[DD-r2SCAN] wurtzite GaN (space group P63mc), Fe on Ga's site next to interstitial N, net spin 4 μB at charge +2 and 3 μB at charge +1 (remark: may be a broken-symmetry spin state; such values missed their lab check): vertical emission energy for recombination of a conduction band electron with the defect in charge state +2 = 2.09 eV, vertical hole photoionization energy of the defect in charge state +2 = 1.60 eV
[DD-PBE0 on HSE06 geometries] 4H-SiC (space group P63mc), Mg on Si's site next to P on Si's site, 4H polytype, charge +1, spin 1, on the quasi-cubic site of Si and the quasi-cubic site of Si, about C1 symmetry, nucleus: C with 3 Si at 1.83 to 1.84 Å and 1 Mg at 2.10 Å, 3.42 Å from the atom with the most spin: isotropic ¹³C hyperfine coupling constant = 11.5 MHz, anisotropic ¹³C HFC A_aniso (A∥ = A_iso + 2A_aniso) = 9.73 MHz, integrated spin magnetization in the atom's Voronoi volume = 0.206 electrons
[HSE06 ΔSCF on r2SCAN+rVV10 geometries] hydroxylated m-HfO2(-111) with terminal and bridging OH coverages of 2.3 and 2.3 nm⁻², surface O atom (bonded to H and Hf, and to B of the adsorbate; 0.1 Å above the adsorbate-free surface's top heavy atom) beside intact adsorbed BMe3, coverage 0.76 per nm² (remark: its lab check passed, but had no case like this): O 1s core ionization energy (relative to the vacuum level of the surface with no adsorbate, calibrated using one experimental peak) = 536.80 eV, EB(O 1s) − EB(substrate O 1s) = 1.61 eV
[r2SCAN-D4/SMD//B3LYP-D4] aqueous HF etching of the Si–O bond in Si(C(CH3)3)(OH)2-OSiH3, a cluster model of a low-κ film or silane monolayer, 3 further explicit waters, etchant at 1 mol/L, associative path (remark: this method missed its lab check): Gibbs free energy of association of the separated reactants into the reactant complex at 25 °C = 13.6 kJ mol⁻¹, ΔG at 25 °C from the separated reactants to the first transition state (Si–F bond formation with hydrogen transfer) = 71.2 kJ mol⁻¹, relative Gibbs energy of intermediate 1 (adduct, 25 °C, separated reactants = 0) = 64.4 kJ mol⁻¹, G_rel of intermediate 2 (adduct, 25 °C, reference: reactants at infinite separation) = 58.2 kJ mol⁻¹, ΔG of the product complex vs. separated reactants (25 °C) = 3.4 kJ mol⁻¹
[HSE06] C (space group Fd-3m), Mg on C's site next to N on C's site, charge +1, spin 1, about C3v symmetry, nucleus: N with 3 C at 1.49 Å and 1 Mg at 1.80 Å, part of the defect, 3.02 Å from the atom with the most spin: a_iso(¹⁴N) = -1.75 MHz, axial part b of the ¹⁴N hyperfine interaction (A∥ = a_iso + 2b) = -0.02 MHz, ¹⁴N nuclear quadrupole coupling constant = -6.91 MHz, ηQ = 0.00, integrated spin magnetization in the atom's Voronoi volume = 0.000 electrons, Ns↑ − Ns↓ in the atom's PAW sphere = -0.001 electrons
[RPBE] Cr at the bcc-Mo Σ17 (530)[001] symmetric tilt grain boundary, one solute atom per 0.87 nm² (remark: the same calculation in r2SCAN missed its lab check): segregation energy at the most stable site, relative to a substitutional site in bulk Mo (negative = favorable segregation) = -0.37 eV
[r2SCAN molecular dynamics] WSe2, Se PKA, 2H polytype, bonded to 3 W, 150-atom cell at 0 K, at r2SCAN+rVV10's lattice, kicked along [-0.11 -0.89 1 -0.55], 104° from pointing at a bonded neighbour, on a line that passes 1.2 Å from the Se atom 4.9 Å ahead (remark: may be off, as a trajectory didn't conserve energy well): maximum PKA displacement at a recoil energy of 11.9 eV = 6.25 Å
[r2SCAN+rVV10] polar orthorhombic Hf0.25Zr0.75O2 (space group 29) with cation-site Ca at 6.25% and compensating O vacancies on 3.12% of the O sublattice, stress-free, one quasi-random Zr23Hf7Ca2O62 cell: mean BEC of Ca = 2.54 e, mean BEC of Zr = 5.29 e, mean BEC of Hf = 5.20 e, mean BEC of O = -2.63 e
[HSE06 on r2SCAN geometries] Ga2O3 (amorphous), O atom (bonded to 3 Ga at 1.79 to 1.99 Å) (the lower in coupling of 2 such), defect-free, quenched sample 6 (remark: such values missed their lab check; a learned potential made the glass): ¹⁷O quadrupolar coupling constant C_Q = 5.06 MHz
[r2SCAN] In-Zn-O in the amorphous phase (In:Zn at. ratio 5:1), In atom (bonded to 5 O and 1 H; to 6 O without the defect; 1.97 Å from the defect) at an O vacancy holding one H (charge +1; as H on metal; the missing O was bonded to 1 In and 2 Zn; nearest metals Zn at 1.8 Å, Zn at 1.9 Å, In at 2.0 Å, In at 3.2 Å and In at 3.7 Å) (remark: not checked against measurements; a learned potential made the glass; without the cell's charged background, about 0.2 eV higher per unit of positive charge; with the core hole its sign may differ): initial-state In 1s binding energy relative to the average for indium in the defect-free film = 0.34 eV, In 1s binding energy shift without final-state effects, relative to the same atom in the absence of the defect = 0.60 eV
[RPBE on r2SCAN geometries] rearranged amorphous Si3N4 with F and NH, one impact of a neutral 50 eV Ar atom, incident along the normal, aimed at a point 0.1 Å from the middle of the widest gap between the top atoms, on a line that passes 0.24 Å from H 1.7 Å below the top and 0.37 Å from N 2.5 Å below the top, slab at 0 K, at the moment of the greatest force on the projectile (remark: not checked against measurements; one trajectory, not a mean; a learned potential made the glass): potential energy V (zero for the slab at rest with the projectile far away) = 12.76 eV
[r2SCAN+rVV10] C2H6 on an otherwise clean Cu(100) surface, coverage 0.99 per nm², intact: shortest H-Cu bond length between adsorbate and surface = 2.31 Å, largest change in d(C–H) from the free to the adsorbed molecule = 0.011 Å, largest C-C bond length change, adsorbed minus free molecule = -0.004 Å
[r2SCAN] WC (space group P-6m2, #187), vanadium replacing tungsten: Bader charge on V = 1.45 e, μ(V) = 0 Bohr magnetons, Ω_rel = -2.2 Å3, shortest V-C interatomic distance = 2.19 Å, shortest V-W interatomic distance = 2.81 Å
[r2SCAN+rVV10] C/h-BN (one atom on a pristine free-standing monolayer) (remark: r2SCAN+rVV10 missed the one such barrier measured; bonds of the sheet break open): transition-state energy for permeation relative to the free atom = 0.89 eV
[r2SCAN] α-Al2O3 (space group R-3c), Mg on Al's site next to a vacancy of Al, in its lowest form at each charge (remark: the spin is unsure; the supercell may bias an open shell's anisotropy; not checked against measurements): lowest diagonal component of the elastic dipole tensor in its principal axes, for charge state -1 and a Fermi level at the valence band edge (positive if it swells the crystal) = -2.8 eV, middle eigenvalue of the elastic dipole tensor, charge state -1, EF at the valence band maximum (positive for lattice expansion) = 12.7 eV, largest principal value of the elastic dipole tensor in charge state -1 with the Fermi level at the VBM (positive for lattice expansion) = 19.6 eV
[r2SCAN] monoclinic ZrO2 (space group P2_1/c, #14), C_O-Al_Zr associate, charge +3, on the O site with 3 Zr at 2.05 to 2.16 Å, atom: Al with 4 O at 1.81 to 1.91 Å and 1 C at 1.94 Å, part of the defect: ground-state partial charge on aluminum from Bader analysis = 2.46 e
[PBEsol on HSE06 geometries] α-Ge, Mn_Ge center, at the measured lattice, charge -1, spin 2, about Cs symmetry, nucleus: Ge with 4 Ge at 2.43 to 2.46 Å, 4.01 Å from the atom with the most spin, mean of 2 alike: integrated spin magnetization in the atom's Voronoi volume = 0.016 electrons
[binary-encounter-Bethe (BEB) theory on Hartree-Fock orbitals with an ωB97M-V threshold] gaseous CrOCl3, name: trichlorooxochromium (remark: not checked against measurements; its ionization threshold is unsure): total EI cross section (12 eV) = 0.0698 Å²
[PBEsol ΔSCF on r2SCAN+rVV10 geometries] clean amorphous InGaZnO4 surface, surface Zn atom (bonded to 3 O, and to C of the adsorbate; 1.1 Å below the adsorbate-free surface's top heavy atom; one of 2 alike) beside adsorbed InCp (with a ligand detached from its metal), coverage 0.86 per nm² (remark: its lab check passed, but had no case like this; one small patch, and a learned potential made the glass; partly dissociated, with a bond stretched by over 18%): EB(Zn 2p3/2) − EB(substrate Zn 2p3/2) = 0.18 eV
[rev-vdW-DF2] SiHCl3* → SiHCl2* + Cl* on F-precovered, Si-terminated tetragonal WSi2(112) (14.5 F/nm²), 1.24 nm² cell (remark: this method missed its lab check on clean surfaces' barriers; the surface itself rearranges; the layer rearranges into a lower form than its reference; the layer has a lower arrangement that the search missed; counts from the reactant's rearranged layer; the top may be too high, as its layer is in a higher form than the reactant's; may include a further rebuilding of the surface; only an estimate, as no saddle converged): ETS − EIS, with the adsorbed reactant as initial state = 2.29 eV
[PBEsol ΔSCF on r2SCAN+rVV10 geometries] amorphous Ta2O5 with 4.7 OH per nm², surface O atom (bonded to 2 H and Ta; donating an H bond to Br; 2.0 Å below the adsorbate-free surface's top heavy atom) beside reacted HBr (split into Br (on Ta) and H (on O)), coverage 0.79 per nm² (remark: its lab check passed, but had no case like this; one small patch, and a learned potential made the glass; the surface is metastable, as it has a lower form; other products may be lower): O 1s core ionization energy (relative to the vacuum level of the surface with no adsorbate, calibrated using one experimental peak) = 538.50 eV, EB(O 1s) − EB(substrate O 1s) = 3.16 eV
[HSE06] BiSbTe3 (space group P2/m), Pd on Bi's site, an ordered alloy, with the pure elements as reservoirs (remark: an unsure finite-size correction; a hybrid suits this metal reservoir poorly; not checked against measurements): defect formation energy at mid-gap = 0.28 eV, equilibrium charge state for a mid-gap Fermi level = -1 e, E_form at the VBM (q = 0) = 0.48 eV, E_form at the VBM (q = -1) = 0.60 eV, E_form at the VBM (q = -3) = 1.41 eV
[LAK on r2SCAN geometries] amorphous Ga-Zn oxide (Ga:Zn = 1:1), O atom (bonded to 2 Ga and 1 Zn; 2.42 Å from the defect) at interstitial H (charge -1; as H on metal; nearest metals Zn at 1.6 Å, Ga at 2.1 Å, Ga at 2.4 Å, Zn at 3.0 Å and Zn at 3.1 Å) (remark: such values missed their lab check; a learned potential made the glass; usually not the lowest form at this charge): ¹⁷O quadrupolar coupling constant C_Q = -4.21 MHz
[PBEsol on rescaled r2SCAN geometries] OsAl (space group Pm-3m, #221), free-standing (110) nanofilm (thickness 4.03 nm), 19 atomic layers, 300 K, current along [001] (remark: not checked against measurements): G_ball/W (ΔEF = -0.2 eV) = 63.8 G₀/nm, G_ball/W (ΔEF = -0.1 eV) = 61.0 G₀/nm, G_ball/W (ΔEF = +0.1 eV) = 58.3 G₀/nm, G_ball/W (ΔEF = +0.2 eV) = 53.8 G₀/nm
[HSE06] heterostructure of SiO2 on 4H-SiC with (1-100) substrate orientation, C atom (bonded to 1 C at 1.50 Å and 3 Si at 1.92 to 1.98 Å; bonded to the added C; 1.4 Å into the 4H-SiC from the interface) at C on Si's site (charge +1; spin moment 1 μB; 2.3 Å into the 4H-SiC from the interface) in a stack (remark: one small model of the interface): q_IAO(C) in the ground state = -0.77 e
[RPBE at r2SCAN's lattice] sinoite (Si2N2O), P_Si-B_Si associate, charge 0, C1 symmetry: length of the defect's P-O bond = 1.494 Å, average distance between the defect B atom and 3 neighboring N atoms = 1.495 Å
[LDA] polar orthorhombic HfO2 (space group 29) with cation-site In at 6.25% and compensating O vacancies on 1.56% of the O sublattice, (001) film at -2% biaxial strain, one quasi-random Hf30In2O63 cell, uniform polarization reversal with the polar and spacer layers swapping roles (remark: not checked against measurements): switching barrier Eb = 62.0 meV per formula unit, ΔE between final and initial polarization states, E_final − E_initial, with dopants kept on their original sites = 14.4 meV per formula unit, Ps along c (ΔP/2) = 57.5 μC/cm2
[rev-vdW-DF2] reaction Ir(EtCp)(chd)* → Ir(chd)* + (EtCp)* on Ir(111) precovered with 3.7 NH per nm², 1.61 nm² cell, chd: 1,3-cyclohexadiene (remark: this method missed its lab check on clean surfaces' barriers; the layer has a lower arrangement that the search missed; the search may have missed a lower arrangement of the layer; DFT didn't follow the whole path; the saddle is mainly another motion than the bond's breaking): ETS − EIS, with the adsorbed reactant as initial state = 1.14 eV
[r2SCAN+rVV10] zinc blende AlN with B on 8.33% of the cation sites and Gd on 8.33% of the cation sites, stress-free, one quasi-random Al40B4Gd4N48 cell (remark: not checked against measurements): lattice parameter a = 4.385 Å
[r2SCAN+rVV10 + harmonic transition-state theory on rescaled rev-vdW-DF2 geometries and vibrations] carbon diffusion from below toward the Ti(0001) surface, 1.9 C atoms/nm², from its most stable site 2.15 to 4.3 Å deep to that up to 2.15 Å deep (remark: the same calculation in rev-vdW-DF2 missed its lab check; magnetic, but relaxed without spin; a whole plane shifted sideways, so it may depend on the slab's size): common logarithm of the first-order rate constant (s⁻¹) at 200 °C = -6.7, common logarithm of the first-order rate constant (s⁻¹) at 300 °C = -3.2, common logarithm of the first-order rate constant (s⁻¹) at 400 °C = -0.8
[LAK ΔSCF on r2SCAN geometries] amorphous multicomponent oxide with In, Ga and Zn cations in a mole ratio of 1:3:6, O atom (of those within 4 Å) whose 1s level changes most at an O vacancy (charge +2) (remark: not checked against measurements; a learned potential made the glass; some sites aren't minima in HSE06; most sites include a lasting rearrangement of the glass): 1σ width of the O 1s core-level shift (CLS) distribution for 37 sites = 0.54 eV
[r2SCAN] HfC (space group Fm-3m, #225), brittle cleavage parallel to the (110) crystallographic plane, cut between atomic planes 1.64 Å apart, with Hf and C outermost on both sides: broken-bond density = 26.3 per nm², longitudinal modulus along the plane normal = 510 GPa